Q: What does DFT-HSE06 give for Ti3Al4O12 in R-3, no. 148?
A: The formation energy is -3.2 eV per atom.

Task: estimate the DFT-r2SCAN result for CdAlSbS in R3m.
Answer: formation energy -0.6 eV per atom

Q: What does PET-OMat-S (machine-learned potential) give for Mn2Fe5 in P-1?
A: The formation energy is 0.1 eV per atom.

Task: estimate the SevenNet-0 (machine-learned potential) result for ordered IrIn0.2Ga0.8 in P4/mmm, no. 123.
Answer: formation energy -0.3 eV per atom

Q: What does PET-MAD-S 1.6 (machine-learned potential) give for AuLaBa2 in P4mm, no. 99?
A: The formation energy is -0.4 eV per atom.

Task: estimate the DFT-PBEsol result for CuInSnTe3Se in P1.
Answer: formation energy -0.2 eV per atom

Task: estimate the DFT-HSE06 result for GaNi5Ir2 in Fmmm, no. 69 (remark: doubtful: it includes the strain energy of another functional's geometry).
Answer: formation energy 0.0 eV per atom

Task: estimate the PET-OMat-S (machine-learned potential) result for ordered Ba0.2Ca0.8Te in C2/m, no. 12.
Answer: formation energy -1.7 eV per atom